Simulation summary

r2SCAN predicts that LuOF (space group R-3m) has a mass per unit volume of 9.39 g/cm^3, a ΔE vs. competing phases of 18 meV/atom and a cohesive energy of the solid of 6.81 eV atom⁻¹.
r2SCAN predicts that Na$_4$NbAlAs$_4$ (space group #23) has a formation enthalpy of -0.62 eV atom⁻¹.
r2SCAN predicts that the (11-21) surface of Pt3Au3Zn2Al4 (space group P-3m1) has a γ$_{surf}$ of 1.04 J/m2.
r2SCAN predicts that HoGaO3 (space group P63cm) has a shear modulus G of 83 GPa and an E of 216 GPa.
r2SCAN gives the (10$\bar{1}$0) surface of TiAs (space group #194) a work function Φ of 4.38 eV.
r2SCAN gives Ba$_3$PdRu$_2$O$_9$ (space group #194) a mass per unit volume of 6.78 g/cm^3, a ΔE vs. competing phases of -5 meV/atom and a cohesive energy of the solid of 5.16 eV atom⁻¹.
r2SCAN predicts that the (0001) surface of Sn$_9$As$_6$OS$_2$ (space group #157) has a γ$_{surf}$ of 0.14 J/m2.
r2SCAN predicts that tetragonal TmRh2P2 (space group No. 139) has a formation enthalpy of -1.18 eV atom⁻¹.
r2SCAN predicts that NaLaGd$_6$Zr$_2$N$_{10}$ (space group #187) has a ΔE vs. competing phases of 42 meV/atom.
r2SCAN predicts that Na$_2$ZrO$_3$ (space group #15) has a calculated E$_{gap}$ of 5.10 eV.
r2SCAN predicts that Ti$_5$Ir$_4$ (space group #164) (remark: the magnetic order is undecided) has a magnetization M of 0.08 μB per atom.
r2SCAN gives ZnIn$_{15}$O$_{24}$ (space group #148) a mass per unit volume of 6.96 g/cm^3, a ΔE vs. competing phases of 37 meV/atom and a cohesive energy of the solid of 4.42 eV atom⁻¹.